Crystal & Symmetry & Case & Functional & Remark & Result \\
\hline
a-Ga$_{2}$O$_{3}$ & - & O atom (bonded to 3 Ga; 3.35 Å from the defect) at interstitial H (charge +1; as a hydroxyl; nearest metals Ga at 2.4 Å, Ga at 2.5 Å, Ga at 2.5 Å, Ga at 2.6 Å and Ga at 3.0 Å) & LAK on r²SCAN geometries & such values missed their lab check; a learned potential made the glass & ¹⁷O quadrupole coupling constant (C_Q) 5.94 MHz \\
splitting of surface-bound HI into hydrogen and iodine adatoms on the (111) face of iridium already carrying 7.8 CO per square nanometer & - & 1.03 nm² cell & harmonic transition-state theory on r²SCAN+rVV10//rev-vdW-DF2 & the same calculation in rev-vdW-DF2 missed its lab check on clean surfaces' barriers; the layer rearranges into a higher form than its reference, and a lower one may exist; any barrier to entering the layer is left out; the saddle is mainly another motion than the bond's breaking & base-10 logarithm of the reaction probability per incident gas molecule at 300 °C, if not blocked by the layer 0.0 \\
wurtzite CdSe & P63mc & Nb on Cd's site & r²SCAN+rVV10 with HSE06 band edges & - & ZPL (e⁻ capture at q = +2) 0.92 eV; lattice relaxation energy for electron capture by the +2 charge state 0.29 eV; average phonon energy for electron capture in charge state +2 24 meV; lower bound on the electron–phonon coupling strength (Huang–Rhys S) for electron capture at defect charge +2 12.2; classical electron capture barrier for charge state +2 0.34 eV; full width at half maximum of the emission band at 300 K for electron capture at charge +2 0.30 eV \\
unsupported (112) nanosheet comprising 8 cationic layers of t-Hf$_{0.5}$Zr$_{0.5}$O$_{2}$ (P42/nmc) & - & indexed on a 3.6 × 3.6 × 5.2 Å cell, Hf and Zr in alternate planes, at -1.5% biaxial strain, bare & one-shot HSE06 on r²SCAN+rVV10 orbitals and geometries & not checked against measurements; the k-mesh can miss a band edge & VBM depth below the mean vacuum level of the two faces 7.06 eV; mean electron affinity of the two faces 2.04 eV \\
Mo(211) surface carrying 16.5 adsorbed bromine atoms per nm², with no termination before adsorption & - & 0.97 nm² cell & RPBE//r²SCAN+rVV10 & a rebuilt layer, which a real surface needn't reach; r2SCAN+rVV10 missed its lab check on level shifts; r2SCAN+rVV10's magnetism here may be an artefact & WF 5.29 eV; change in surface work function compared with the surface before modification 1.36 eV \\
clean p(2×2)-reconstructed Si$_{0.5}$Ge$_{0.5}$(100) surface with asymmetric dimers & - & surface Si atom (bonded to Si and 2 Ge, and to F of the adsorbate; 0.4 Å below the adsorbate-free surface's top heavy atom) beside reacted SF6 (split into F3S (on Ge), F (on Ge) and 2 × F (on Si)), coverage 0.82 per nm² & HSE06 ΔSCF on r²SCAN+rVV10 geometries & its lab check passed, but had no case like this; one random arrangement of the alloy; other products may be lower & Si 2p3/2 binding energy (referenced to the vacuum level of the adsorbate-free surface, calibrated to one measured line) 105.43 eV; E$_{B}$(Si 2p3/2) − E$_{B}$(substrate Si 2p3/2) 1.20 eV \\
cubic Y$_{2}$O$_{3}$ & Ia$\bar{3}$, #206 & yttrium-site antimony, charge -3, spin 1/2, on the Y site with 6 O at a mean 2.28 Å, about C2 symmetry, nucleus: Sb with 2 O at 2.15 to 2.16 Å, part of the defect and with the most spin & DD-PBE0 on HSE06 geometries & this charge is never the stable one; the isotropic part lacks core polarization & isotropic part of the ¹²¹Sb hyperfine tensor -430 MHz; anisotropic ¹²¹Sb hyperfine constant b (A∥ = a + 2b) 410 MHz \\
amorphous oxide with a metal composition of In:Ga:Zn = 3:1:1 & - & O atom (bonded to 3 In; to 3 In and 1 Ga without the defect; 2.77 Å from the defect) at an O vacancy holding one H (charge +1; as H on metal; the missing O was bonded to 4 In; nearest metals In at 2.1 Å, In at 2.2 Å, In at 2.6 Å, In at 2.6 Å and In at 3.7 Å) & DFT-r2SCAN & such values missed their lab check; a learned potential made the glass & ¹⁷O quadrupole coupling constant (C_Q) 4.37 MHz; quadrupolar asymmetry parameter η$_{Q}$ 0.59 \\
polar orthorhombic HfO$_{2}$ (space group Pca2_1) with 3.12% of the cations replaced by Mg and 6.25% by Nb & - & stress-free, one quasi-random Hf29Nb2MgO64 cell & DFT-HSE06 & not checked against measurements & unit-cell dimension a 5.240 angstrom; cell length b 5.019 angstrom; lattice constant c 5.052 angstrom \\
bilayer of α-In2Se3-type Al2Te3 (fourfold side down) in AbBcA BaAcB stacking & - & sites lettered from the bottom, anions in capitals & r²SCAN+rVV10 & not checked against measurements; rough, as the gap is nearly or fully closed & vacuum-aligned VBM (top-side vacuum, at fractional distance 0.26 from Γ to M) -5.858 eV; layer 1 character of the valence-band maximum (bottom layer = 1) 0.00 %; layer 2 character of the valence-band maximum (bottom layer = 1) 100 %; M-valley conduction band edge E$_{c}$ relative to the vacuum level on the upper side -5.800 eV; share of the CBM partial charge density in layer 1 from the bottom 97 %; share of the CBM partial charge density in layer 2 from the bottom 3 % \\
α-quartz SiO$_{2}$ & - & complex formed by silicon-site gallium and silicon-site gallium, charge -1, spin 1/2, about C1 symmetry, nucleus: Si with 4 O at 1.59 to 1.62 Å, 3.99 Å from the atom with the most spin & DFT-HSE06 & the isotropic part lacks core polarization & isotropic hyperfine constant a(²⁹Si) 0.53 MHz; ²⁹Si dipolar hyperfine coupling T (A∥ = a$_{iso}$ + 2T) -0.26 MHz \\
zincblende ZnS & - & complex formed by a vacant sulfur site and a vacant sulfur site, charge 0 & DFT-r2SCAN & - & Bader atomic charge at a single Zn site (distance to defect centre: 3.5 Å) 0.88 e; Bader atomic charge at a single S site (distance to defect centre: 3.6 Å) -0.93 e; Bader atomic charge at a single S site (distance to defect centre: 3.7 Å) -0.93 e; Bader atomic charge at a single Zn site (distance to defect centre: 3.7 Å) 0.67 e; Zn Bader charge averaged over 2 atoms located 4.2 Å from the center of the defect 0.93 e; S Bader charge averaged over 2 atoms located 4.3 Å from the center of the defect -0.94 e \\
wurtzite GaN with Be on 12.5% of the cation sites and Ge on 12.5% of the cation sites & - & stress-free, one quasi-random Ga36Be6Ge6N48 cell & r²SCAN+rVV10 & - & unit-cell volume per cation site 21.61 Å^3; lattice constant ratio (c/a) 1.629; internal parameter u averaged over the cell 0.3772 \\
HfO$_{2}$ film on the Si(001) substrate & - & O atom (bonded to 3 Hf at 2.04 to 2.11 Å; 2.5 Å from the defect's centre; 3.8 Å into the amorphous HfO2 from the interface) at an O vacancy (charge +1; spin moment 1 μB; 3.2 Å into the amorphous HfO2 from the interface) in a stack & DFT-HSE06 & one small model of the interface & ground-state O partial charge from intrinsic atomic orbitals -0.73 e \\
hydroxylated monoclinic HfO2(-111), with 2.3 terminal OH and 2.3 bridging OH per nm² & - & reaction O-SiH2(NHtBu)* + H2O → O-SiH2(OH)* + tBuNH2 (co-reactant's ligand exchange; following O-H* + SiH2(NHtBu)2 → O-SiH2(NHtBu)* + tBuNH2; the grafted Si is bonded to two O of the surface), 1.31 nm² cell & r²SCAN+rVV10 & not checked against measurements & E$_{ads}$ of the unreacted molecule (negative = bound) -1.40 eV; reaction energy ΔE, separated reactants → separated products, at the most favorable site found -0.53 eV \\
SiO$_{2}$ film on the Si(001) substrate & - & O atom (bonded to 2 Si at 1.61 to 1.62 Å with an angle of 138°; 3.8 Å from the defect's centre; 0.3 Å into the Si from the interface) at C on Si's site with added H (charge 0; spin moment 1 μB; 3.7 Å into the Si from the interface) in a stack & HSE06 ΔSCF & atoms' shifts narrowly missed their lab check; one small model of the interface; the mean of any spin-split line; includes this model's interface dipole & O 1s binding energy shift relative to the average inside the defect-free amorphous SiO$_{2}$ -1.00 eV \\